DFT results

rev-vdW-DF2 gives the band of the bend of SiH bonded to Ge and two Si (the lower in wavenumber of 2 such; one mode per cell) at the reacting site before the step H* + Cl* → HCl(g) (at the two atoms of one dimer (Si-H and Ge-Cl)) on otherwise clean Si(001)-(2×1) surface (2.4 nm² cell) (remark: not checked against measurements) an infrared intensity (per cell, field normal to the surface) of 0.1 km/mol.